Simulation summary

Mg2GeSiN4 in Pmn21, substitutional vanadium on the silicon site / derived from HSE06, and from the study of a defect (r2SCAN, against HSE06's band edges) / depth of the V acceptor level from the nearest band edge: 0.35 eV
Zn5Te4Se in P3m1, Ag_i center / r2SCAN+rVV10 / volume change on inserting one Ag atom: 16.6 Å^3 / change in total magnetic moment of the cell on adding one Ag atom: 0.00 μ_B
tetragonal BaTiO3, In_Ti center / r2SCAN, against HSE06's band edges / acceptor ionization energy: 0.32 eV / depth ΔE of the deepest defect level from the closer of Ec and Ev: 0.32 eV
La6Zn2O10(O2) in Cm, (010) face / r²SCAN / E_surf: 1.3 J/m2